DFT results

| Crystal | Space group | Case | Method | Remark | Result |
|---|---|---|---|---|---|
| half-Heusler BiPdYb | - | neutral antisite Yb on the Bi sublattice, 24-atom host supercell | HSE03 | - | density of states within about 0.4 eV of the Fermi level 1.148 states/eV per atom |
| vanadium oxyphosphate | P4/nmm, no. 129 | sheet, 2-layer | HSE06+D3 | - | computed smallest direct gap 3.501 eV; hole mass (harmonic mean over directions) 1.569 m_e |
| Ti-Mo compound TiMo₆ | Fmmm, no. 69 | - | PBEsol | - | elastic Debye temperature 442.6 K |
| Pd-Sn-Pb compound Pd₇SnPb₇ | Pm, no. 6 | - | r2SCAN | - | density of states within about 0.4 eV of the Fermi level 0.463 states/eV per atom; energy of mixing from Pd7Sn8 and Pd7Pb8 in the P2/m structure 9.346 meV/atom |
| Cd5HgS4Te2 | P1 | neutral Te vacancy (next to 3 Cd and 1 Hg), 24-atom cell | PBEsol | - | computed widest gap near the Fermi level 0.652 eV; computed gap between filled and empty levels 0.652 eV |
| Ta-W-Mo compound Ta₃WMo₈ | Immm, no. 71 | (001) surface, 4.8 Å thick film | BLYP | doubtful: it includes the strain energy of another functional's geometry | surface energy 2.9 J/m² |
| GaAl2Sb3 | Cc | (010) surface, 13.0 Å film | PBEsol | - | ionization energy 4.7 eV |
| tin mercury sulfide (SnHg₃S₄) | I4̄2m, no. 121 | (100) surface, 9.0 Å thick film | r²SCAN+SOC | doubtful: it includes the strain energy of another functional's geometry | surface energy 0.3 J/m² |